Calculated properties

Cs2AgBiBr6 (Fm-3m), at 4.5 GPa; DFT (LDA); hole mass (harmonic mean over directions): 0.255 m_e
Sn2TiSSe5 (P3m1, no. 156); revTPSS; hole mass (harmonic mean over directions): 0.905 m_e
tarbuttite (HZn2PO5); DFT-r2SCAN; hole mass (harmonic mean over directions): 3.056 m_e
Al4CO4 (Cmc21, no. 36), uniaxial [001] strain of +0.5%; r2SCAN+D4 (remark: doubtful); hole mass (harmonic mean over directions): 5.174 m_e
C18H8N4O2 (C2/m, no. 12); DFT-r2SCAN; hole mass (harmonic mean over directions): 1.925 m_e
Na2BaSrB2O6 (Cm), +2% biaxial strain in the (100) plane, other dimensions held; DFT-PBEsol; hole mass (harmonic mean over directions): 2.352 m_e; energy relative to the unstrained cell: 4.627 meV/atom; mean in-plane stress, positive in tension: 3.125 GPa
GaAl7P2As6 (Pm, no. 6), -2% equibiaxial strain in (100); DFT-PBEsol; hole mass (harmonic mean over directions): 0.259 m_e; energy relative to the unstrained cell: 7.687 meV/atom; mean in-plane stress, positive in tension: -2.788 GPa
K2Cd2STeSe (Cm, no. 8), biaxially strained by +1.5% in the (001) plane, cell otherwise fixed; DFT-r2SCAN (remark: doubtful); hole mass (harmonic mean over directions): 0.592 m_e
GeSeO (P31, no. 144); DFT-PBEsol; hole mass (harmonic mean over directions): 0.966 m_e; shear modulus (Hill average): 19.39 GPa; Young's modulus (Hill average): 48.74 GPa; elastic constant C11: 50.00 GPa; elastic constant C12: 20.62 GPa
NaLi3Ta4O12 (Im-3, no. 204); DFT-r2SCAN (remark: doubtful); hole mass (harmonic mean over directions): 2.235 m_e
AgAuZnSiS4 (I-4, no. 82); GLLB-SC (remark: doubtful); hole mass (harmonic mean over directions): 1.025 m_e
Pb2BiTaO6 (C2/m, no. 12); DFT-PBEsol; hole mass (harmonic mean over directions): 0.473 m_e; shear modulus (Hill average): 32.78 GPa; Young's modulus (Hill average): 90.65 GPa; Poisson's ratio (Hill average): 0.383; longitudinal speed of sound in a polycrystal: 4.141 km/s
ordered MgSe0.125Te0.875 (Pmm2, no. 25), uniaxial [010] strain of +1.5%; mTASK; hole mass (harmonic mean over directions): 0.612 m_e
CdZn4S3Se2 (I-4m2); DFT-PBEsol; hole mass (harmonic mean over directions): 0.309 m_e; shear modulus (Hill average): 27.61 GPa; Young's modulus (Hill average): 73.22 GPa; elastic constant C11: 115.2 GPa; elastic constant C12: 35.21 GPa
TiAs2O6F2 (P-3m1, no. 164), lattice fixed to that of TiP2O6F2; rev-vdW-DF2 (remark: doubtful); hole mass (harmonic mean over directions): 1.790 m_e
CH4 (I-43m, no. 217), P = 1.5 GPa; non-SCC DFTB+LJ (tight binding) (remark: doubtful); hole mass (harmonic mean over directions): 5.882 m_e
PbSrTi2O6 (P4/mmm), at 2 GPa; optB88-vdW (remark: doubtful); hole mass (harmonic mean over directions): 1.476 m_e
Cs2ScCl5 (P4/mmm); DFT-r2SCAN (remark: doubtful); hole mass (harmonic mean over directions): 1.842 m_e
Cu2CdSiS3Te (Cm, no. 8); MVS; hole mass (harmonic mean over directions): 0.912 m_e
NaIn2I3 (Immm, no. 71); DFT (LDA); hole mass (harmonic mean over directions): 0.382 m_e
C8H8I4 (P21/c, no. 14); DFT-r2SCAN; hole mass (harmonic mean over directions): 1.257 m_e
ordered AlAs0.8Sb0.2 (I-4, no. 82), +2.25% uniaxial deformation along [001], cell otherwise fixed; DFT-r2SCAN; hole mass (harmonic mean over directions): 0.260 m_e; energy relative to the unstrained cell: 4.117 meV/atom; uniaxial stress, positive in tension: 2.429 GPa
Sr3AsClBr2 (P4/mmm, no. 123), -0.5% equibiaxial strain in (001); TASK; hole mass (harmonic mean over directions): 0.511 m_e
Se7O6F30 (R-3, no. 148); rVV10 (remark: doubtful); hole mass (harmonic mean over directions): 9.046 m_e
Zn3Hg2SeTe4 (R3m, no. 160); DFT-r2SCAN (remark: doubtful: the gap is so narrow that the bands may be inverted); hole mass (harmonic mean over directions): 0.086 m_e
Nb2O5 (Pmma, no. 51); r2SCAN+rVV10; hole mass (harmonic mean over directions): 1.787 m_e
Sc3SbIn2F14 (Imm2, no. 44), P = 10 GPa; DFT-r2SCAN (remark: doubtful); hole mass (harmonic mean over directions): 3.576 m_e
Al3SiCP2N (Pm, no. 6); DFT-PBEsol; hole mass (harmonic mean over directions): 0.402 m_e
Ba3RhC3N3 (P63/m), at 8 GPa; DFT-r2SCAN; hole mass (harmonic mean over directions): 1.028 m_e
Cu2HgSiSeS2Te (Cm, no. 8); DFT-PBEsol (remark: doubtful); hole mass (harmonic mean over directions): 0.677 m_e
orthorhombic-I HfO2 (Pbca, no. 61), +4.5% shear, axes [001] and [010]; DFT-r2SCAN; hole mass (harmonic mean over directions): 2.160 m_e; energy relative to the unstrained cell: 9.832 meV/atom; shear stress: 6.383 GPa
Sc2SeO5 (Aem2, no. 39); r2SCAN+rVV10 (remark: doubtful); hole mass (harmonic mean over directions): 2.457 m_e